Computed values

We ran r2SCAN meta-GGA on Fe2Nd2O3Se2 in I4/mmm, #139 and found that its rms displacement at 298 K (Se, c) is 0.084 Å and its rms displacement at 298 K (Se, perpendicular to c) is 0.093 Å.
We ran r2SCAN meta-GGA on AlZn2AgS4 in I-42m, #121 and found that its rms displacement at 298 K (Ag, c) is 0.147 Å, its rms displacement at 298 K (Ag, perpendicular to c) is 0.142 Å, its rms displacement at 298 K (Zn, c) is 0.112 Å, its rms displacement at 298 K (Zn, perpendicular to c) is 0.108 Å, its rms displacement at 298 K (Al, c) is 0.089 Å and its rms displacement at 298 K (Al, perpendicular to c) is 0.094 Å.
We ran r2SCAN meta-GGA on BiInO3 (bismuth indate) in R-3, #148 and found that its rms displacement at 298 K (Bi, c) is 0.085 Å, its rms displacement at 298 K (Bi, perpendicular to c) is 0.092 Å, its rms displacement at 298 K (In, c) is 0.083 Å, its rms displacement at 298 K (In, perpendicular to c) is 0.071 Å, its rms displacement at 298 K (O, c) is 0.101 Å and its rms displacement at 298 K (O, perpendicular to c) is 0.091 Å.
We ran r2SCAN meta-GGA on B-type erbium monosilicate and found that its rms displacement at 298 K (Er, a) is 0.067 Å, its rms displacement at 298 K (Er, b) is 0.071 Å, its rms displacement at 298 K (Er, c) is 0.064 Å, its rms displacement at 298 K (Si, a) is 0.062 Å, its rms displacement at 298 K (Si, b) is 0.062 Å and its rms displacement at 298 K (Si, c) is 0.069 Å.
When CuF3 in R-3c is calculated with r2SCAN meta-GGA, the rms displacement at 298 K (Cu, c) is 0.063 Å, the rms displacement at 298 K (Cu, perpendicular to c) is 0.066 Å, the rms displacement at 298 K (F, c) is 0.097 Å and the rms displacement at 298 K (F, perpendicular to c) is 0.093 Å.
We ran r2SCAN meta-GGA on Sn3Zn2O8 in C2/m, #12 and found that its rms displacement at 298 K (Zn, a) is 0.078 Å, its rms displacement at 298 K (Zn, b) is 0.080 Å, its rms displacement at 298 K (Zn, c) is 0.079 Å, its rms displacement at 298 K (Sn, a) is 0.080 Å, its rms displacement at 298 K (Sn, b) is 0.059 Å and its rms displacement at 298 K (Sn, c) is 0.056 Å.
We ran r2SCAN+U on CoNaF3 in Cmcm, #63 and found that its rms displacement at 298 K (Na, a) is 0.106 Å, its rms displacement at 298 K (Na, b) is 0.113 Å, its rms displacement at 298 K (Na, c) is 0.153 Å, its rms displacement at 298 K (Co, a) is 0.078 Å, its rms displacement at 298 K (Co, b) is 0.094 Å and its rms displacement at 298 K (Co, c) is 0.085 Å.
We ran r2SCAN+rVV10 on BiS2 in C2/m and found that its rms displacement at 298 K (Bi, a) is 0.118 Å, its rms displacement at 298 K (Bi, b) is 0.120 Å, its rms displacement at 298 K (Bi, c) is 0.122 Å, its rms displacement at 298 K (S, a) is 0.102 Å, its rms displacement at 298 K (S, b) is 0.115 Å and its rms displacement at 298 K (S, c) is 0.109 Å.
When TiY4Si2O9F6 in Cmcm, #63 is calculated with r2SCAN meta-GGA, the rms displacement at 298 K (Si, a) is 0.060 Å, the rms displacement at 298 K (Si, b) is 0.058 Å, the rms displacement at 298 K (Si, c) is 0.067 Å, the rms displacement at 298 K (O, a) is 0.076 Å, the rms displacement at 298 K (O, b) is 0.074 Å and the rms displacement at 298 K (O, c) is 0.084 Å.
When La2GeI2 in P-3m1, #164 is calculated with r2SCAN+rVV10, the rms displacement at 298 K (La, c) is 0.100 Å, the rms displacement at 298 K (La, perpendicular to c) is 0.091 Å, the rms displacement at 298 K (Ge, c) is 0.100 Å, the rms displacement at 298 K (Ge, perpendicular to c) is 0.094 Å, the rms displacement at 298 K (I, c) is 0.112 Å and the rms displacement at 298 K (I, perpendicular to c) is 0.124 Å.
We ran r2SCAN meta-GGA on calcium-ferrite-type CaGa2O4 in Pnma, #62 and found that its rms displacement at 298 K (Ca, a) is 0.068 Å, its rms displacement at 298 K (Ca, b) is 0.062 Å, its rms displacement at 298 K (Ca, c) is 0.072 Å, its rms displacement at 298 K (Ga, a) is 0.062 Å, its rms displacement at 298 K (Ga, b) is 0.058 Å and its rms displacement at 298 K (Ga, c) is 0.058 Å.
When MoCrO3 in R-3, #148 is calculated with r2SCAN+U, the rms displacement at 298 K (Cr, c) is 0.055 Å, the rms displacement at 298 K (Cr, perpendicular to c) is 0.054 Å, the rms displacement at 298 K (Mo, c) is 0.052 Å, the rms displacement at 298 K (Mo, perpendicular to c) is 0.055 Å, the rms displacement at 298 K (O, c) is 0.068 Å and the rms displacement at 298 K (O, perpendicular to c) is 0.065 Å.
When MgSrBaAs2 in Cmc21, #36 is calculated with r2SCAN+rVV10, the rms displacement at 298 K (Ba, a) is 0.104 Å, the rms displacement at 298 K (Ba, b) is 0.103 Å, the rms displacement at 298 K (Ba, c) is 0.132 Å, the rms displacement at 298 K (Sr, a) is 0.096 Å, the rms displacement at 298 K (Sr, b) is 0.114 Å and the rms displacement at 298 K (Sr, c) is 0.093 Å.
When TiGd2O5 in P21/c, #14 is calculated with r2SCAN meta-GGA, the rms displacement at 298 K (Gd, a) is 0.073 Å, the rms displacement at 298 K (Gd, b) is 0.066 Å, the rms displacement at 298 K (Gd, c) is 0.076 Å, the rms displacement at 298 K (Ti, a) is 0.073 Å, the rms displacement at 298 K (Ti, b) is 0.060 Å and the rms displacement at 298 K (Ti, c) is 0.078 Å.
We ran r2SCAN+rVV10 on SnIn2ZnSb4 in I-42m, #121 and found that its rms displacement at 298 K (Zn, c) is 0.130 Å, its rms displacement at 298 K (Zn, perpendicular to c) is 0.131 Å, its rms displacement at 298 K (In, c) is 0.123 Å, its rms displacement at 298 K (In, perpendicular to c) is 0.124 Å, its rms displacement at 298 K (Sn, c) is 0.113 Å and its rms displacement at 298 K (Sn, perpendicular to c) is 0.114 Å.
We ran r2SCAN+U on Ba2Co(SeO3)2Cl2 in Pnnm and found that its rms displacement at 298 K (Ba, a) is 0.095 Å, its rms displacement at 298 K (Ba, b) is 0.111 Å, its rms displacement at 298 K (Ba, c) is 0.103 Å, its rms displacement at 298 K (Co, a) is 0.107 Å, its rms displacement at 298 K (Co, b) is 0.097 Å and its rms displacement at 298 K (Co, c) is 0.079 Å.